First-principles data

At the LDA level, α-nitrogen (N) (under an applied pressure of 1 GPa) (remark: doubtful: the result may have an error that comes from the set-up or the analysis) shows a lowest q = 0 optical phonon frequency ν_opt (minus sign if imaginary) of -33.95 1/cm.
According to r²SCAN, SnCsH (Ama2) (+2.25% [010]/[100] shear strain) has a lowest q = 0 optical phonon frequency ν_opt (minus sign if imaginary) of 38.46 1/cm.
At the r²SCAN level, Hg5S2Se3 (R3m) shows a lowest q = 0 optical phonon frequency ν_opt (minus sign if imaginary) of 16.20 1/cm.
At the PBEsol level, Cd2Sn2P3Sb (C2) shows a lowest q = 0 optical phonon frequency ν_opt (minus sign if imaginary) of 46.81 1/cm.